KSnFI₂ (P2₁/m) / SevenNet-l3i5+D3(BJ) (machine-learned potential) (remark: doubtful: it relaxed to a cell whose proportions differ from the given one's by over 8%) / lowest zone-center optical phonon frequency (negative if imaginary) 32.00 cm⁻¹
Nb₃Rh (Pm3̄n), ε_biax = -0.75% in the (001) plane / HSE06 hybrid DFT / lowest zone-center optical phonon frequency (negative if imaginary) 109.3 cm⁻¹
Cd2Be2SeTe3 (P3m1) / PET-OMat-S (machine-learned potential) / lowest zone-center optical phonon frequency (negative if imaginary) 28.47 cm⁻¹
Sr4Mg2BiAsSb2 (Pm), on the lattice of Ba4Mg2BiAsSb2 / HSE06 hybrid DFT / lowest zone-center optical phonon frequency (negative if imaginary) 30.92 cm⁻¹
SrLaAu₂P₂ (P3̄m1), constrained to the SrLaPt₂P₂ lattice / PET-MAD-S 1.6 (machine-learned potential) / lowest zone-center optical phonon frequency (negative if imaginary) 63.72 cm⁻¹
epsilon-Ag3Sn (Pmmn), +1.5% uniaxial strain along [010] / DFT (PBEsol) / lowest zone-center optical phonon frequency (negative if imaginary) 67.16 cm⁻¹
B2PAs (P-4m2), -1.5% biaxial strain in the (100) plane / DFT (PBEsol) / lowest zone-center optical phonon frequency (negative if imaginary) 243.9 cm⁻¹
Sc3As2Se (Immm) / HSE06 hybrid DFT / lowest zone-center optical phonon frequency (negative if imaginary) 113.2 cm⁻¹